First-principles data

Ca4Cu3AuGa2 (Cm) was studied in r2SCAN, where its formation energy equals -0.42 eV/atom.